Within HISS, an Al–Al defect pair (AlHf–AlHf) in monoclinic HfO$_2$ (N↑ − N↓ equivalent to 1 μB at q = -1 and 0 μB at q = -2, higher-lying local minimum at q = -2) (remark: one charge is never the lowest (negative U); such values missed their lab check) is found to have a relaxation energy (charge -1, from the geometry of charge -2) of 1.51 eV and a relaxation energy (charge -2, from the geometry of charge -1) of 2.13 eV.
Within HISS, As replacing O (AsO) in m-ZrO$_2$ (at the O site with 3 Zr neighbors (average distance 2.09 Å), spin moment 0 μB in the +1 charge state and 1 μB in the 0 charge state, with the +1 charge state in a metastable structure) (remark: it has rearranged away from the named sites; a lower electronic state was found; one charge is never the lowest (negative U); such values missed their lab check) is found to have a relaxation energy (charge +1, from the geometry of charge 0) of 1.93 eV, a Huang Rhys factor (charge +1, from the geometry of charge 0) of 48, an effective phonon energy (charge +1, along the +1/0 configuration coordinate) of 37 meV, a relaxation energy (charge 0, from the geometry of charge +1) of 1.62 eV, a Huang Rhys factor (charge 0, from the geometry of charge +1) of 63 and an effective phonon energy (charge 0, along the +1/0 configuration coordinate) of 23 meV.
Within DD-r2SCAN, F on O's site in ZrSiO4 (space group I41/amd) (net spin 1 μB at charge 0 and 0 μB at charge -1, in a metastable form at charge 0) (remark: one charge is never the lowest (negative U); such values missed their lab check) is found to have a relaxation energy (charge 0, from the geometry of charge -1) of 1.92 eV, a Huang Rhys factor (charge 0, from the geometry of charge -1) of 37, an effective phonon energy (charge 0, along the 0/-1 configuration coordinate) of 47 meV, a relaxation energy (charge -1, from the geometry of charge 0) of 1.81 eV, a Huang Rhys factor (charge -1, from the geometry of charge 0) of 28 and an effective phonon energy (charge -1, along the 0/-1 configuration coordinate) of 61 meV.
Within HISS, Os on In's site in zinc-blende InP (space group F-43m) (net spin 0 μB at charge +1 and 1 μB at charge 0) (remark: such values missed their lab check) is found to have a relaxation energy (charge +1, from the geometry of charge 0) of 0.21 eV, a Huang Rhys factor (charge +1, from the geometry of charge 0) of 12, an effective phonon energy (charge +1, along the +1/0 configuration coordinate) of 16 meV, a relaxation energy (charge 0, from the geometry of charge +1) of 0.21 eV, a Huang Rhys factor (charge 0, from the geometry of charge +1) of 12 and an effective phonon energy (charge 0, along the +1/0 configuration coordinate) of 16 meV.
Within HISS, an Au–Bi defect pair (AuSi–BiSi) in diamond cubic Si (N↑ − N↓ equivalent to 3 μB at q = +1 and 2 μB at q = 0, higher-lying local minimum at q = 0) (remark: the spin is unsure; such values missed their lab check) is found to have a relaxation energy (charge +1, from the geometry of charge 0) of 0.10 eV, a Huang Rhys factor (charge +1, from the geometry of charge 0) of 4.4, an effective phonon energy (charge +1, along the +1/0 configuration coordinate) of 23 meV, a relaxation energy (charge 0, from the geometry of charge +1) of 0.10 eV, a Huang Rhys factor (charge 0, from the geometry of charge +1) of 4.4 and an effective phonon energy (charge 0, along the +1/0 configuration coordinate) of 23 meV.
Within HISS, a C–Hf defect pair (CSi–HfSi) in beta-Si$_3$N$_4$ (N↑ − N↓ equivalent to 1 μB at q = +1 and 0 μB at q = 0, higher-lying local minimum at q = 0) (remark: such values missed their lab check) is found to have a relaxation energy (charge +1, from the geometry of charge 0) of 1.04 eV, a Huang Rhys factor (charge +1, from the geometry of charge 0) of 22, an effective phonon energy (charge +1, along the +1/0 configuration coordinate) of 41 meV, a relaxation energy (charge 0, from the geometry of charge +1) of 1.09 eV, a Huang Rhys factor (charge 0, from the geometry of charge +1) of 22 and an effective phonon energy (charge 0, along the +1/0 configuration coordinate) of 44 meV.
Within HSE06, a complex of Cl replacing C and vanadium replacing Si in 4H-SiC (space group P6$_3$mc, no. 186) (on the quasi-cubic site of C and the quasi-cubic site of Si, net spin 2 μB at charge +2 and 3 μB at charge +1) (remark: the spin is unsure; such values missed their lab check) is found to have a relaxation energy (charge +2, from the geometry of charge +1) of 0.64 eV, a Huang Rhys factor (charge +2, from the geometry of charge +1) of 12, an effective phonon energy (charge +2, along the +2/+1 configuration coordinate) of 48 meV, a relaxation energy (charge +1, from the geometry of charge +2) of 0.29 eV, a Huang Rhys factor (charge +1, from the geometry of charge +2) of 5.8 and an effective phonon energy (charge +1, along the +2/+1 configuration coordinate) of 40 meV.
Within HISS, Sb replacing Ga (SbGa) in β-Ga$_2$O$_3$ (space group C2/m, no. 12) (Ga site with 6 O ligands, mean bond length 2.00 Å, net spin moment 1 μB when the charge is +1 and 0 μB when it is 0) (remark: one charge is never the lowest (negative U); such values missed their lab check) is found to have a relaxation energy (charge +1, from the geometry of charge 0) of 1.41 eV, a Huang Rhys factor (charge +1, from the geometry of charge 0) of 33, an effective phonon energy (charge +1, along the +1/0 configuration coordinate) of 38 meV, a relaxation energy (charge 0, from the geometry of charge +1) of 1.33 eV, a Huang Rhys factor (charge 0, from the geometry of charge +1) of 30 and an effective phonon energy (charge 0, along the +1/0 configuration coordinate) of 39 meV.
A B–Li defect pair (BGa–LiGa) in wurtzite GaN (space group P6$_3$mc, no. 186) (spin magnetic moments of 0 and 1 μB in charge states 0 and -1, respectively) was studied in HSE06 (remark: the same atoms are lower as another defect; a lower electronic state was found; from an extrapolated curve; such values missed their lab check), where its relaxation energy (charge -1, from the geometry of charge 0) equals 3.54 eV.
Within DD-r2SCAN, Sn replacing P (SnP) in zinc-blende GaP (space group F$\bar{4}$3m, no. 216) (spin magnetic moments of 1 and 0 μB in charge states 0 and -1, respectively) (remark: such values missed their lab check) is found to have a relaxation energy (charge 0, from the geometry of charge -1) of 0.19 eV, a Huang Rhys factor (charge 0, from the geometry of charge -1) of 8.8, an effective phonon energy (charge 0, along the 0/-1 configuration coordinate) of 20 meV, a relaxation energy (charge -1, from the geometry of charge 0) of 0.25 eV, a Huang Rhys factor (charge -1, from the geometry of charge 0) of 9.9 and an effective phonon energy (charge -1, along the 0/-1 configuration coordinate) of 24 meV.
Re replacing Al (ReAl) in alpha-Al$_2$O$_3$ (spin magnetic moments of 1 and 0 μB in charge states -1 and -2, respectively) was studied in DD-r2SCAN (remark: such values missed their lab check), where its relaxation energy (charge -1, from the geometry of charge -2) equals 1.25 eV, its Huang Rhys factor (charge -1, from the geometry of charge -2) equals 19, its effective phonon energy (charge -1, along the -1/-2 configuration coordinate) equals 56 meV, its relaxation energy (charge -2, from the geometry of charge -1) equals 1.21 eV, its Huang Rhys factor (charge -2, from the geometry of charge -1) equals 19 and its effective phonon energy (charge -2, along the -1/-2 configuration coordinate) equals 54 meV.
O on As's site next to a vacancy of As in zinc-blende GaAs (space group F-43m) (net spin 1 μB at charge -1 and 0 μB at charge -2, in a metastable form at charge -1) was studied in HSE06 (remark: one charge is never the lowest (negative U); the same atoms are lower as another defect; such values missed their lab check), where its relaxation energy (charge -1, from the geometry of charge -2) equals 0.35 eV and its relaxation energy (charge -2, from the geometry of charge -1) equals 0.54 eV.
Within r2SCAN, Al on Si's site next to interstitial F in α-quartz SiO2 (space group P3221) (net spin 0 μB at charge 0 and 1 μB at charge -1) (remark: the same atoms are lower as another defect; a lower electronic state was found; such values missed their lab check) is found to have a relaxation energy (charge 0, from the geometry of charge -1) of 1.66 eV and a relaxation energy (charge -1, from the geometry of charge 0) of 4.29 eV.
Within HSE06, Te replacing O (TeO) in wurtzite ZnO (spin magnetic moments of 0 and 1 μB in charge states +2 and +1, respectively) (remark: a lower electronic state was found; such values missed their lab check) is found to have a relaxation energy (charge +2, from the geometry of charge +1) of 1.34 eV.
Within HSE06, a F–H defect pair (F$_{\mathrm{O}}$–H$_{\mathrm{i}}$) in ordered Hf$_{0.5}$Zr$_{0.5}$O$_2$ (space group Pc, no. 7) (O site, 1 Hf + 2 Zr neighbours at a mean 2.11 Å, net moment 1 μB at charge -1 and 0 μB at charge -2) (remark: one charge is never the lowest (negative U); such values missed their lab check) is found to have a relaxation energy (charge -1, from the geometry of charge -2) of 1.28 eV.
Within HSE06, Tc replacing Ti (TcTi) in rutile TiO$_2$ (spin magnetic moments of 2 and 3 μB in charge states +1 and 0, respectively) (remark: depends on the cell's size; such values missed their lab check) is found to have a relaxation energy (charge +1, from the geometry of charge 0) of 0.87 eV, a Huang Rhys factor (charge +1, from the geometry of charge 0) of 27, an effective phonon energy (charge +1, along the +1/0 configuration coordinate) of 25 meV, a relaxation energy (charge 0, from the geometry of charge +1) of 1.00 eV, a Huang Rhys factor (charge 0, from the geometry of charge +1) of 32 and an effective phonon energy (charge 0, along the +1/0 configuration coordinate) of 25 meV.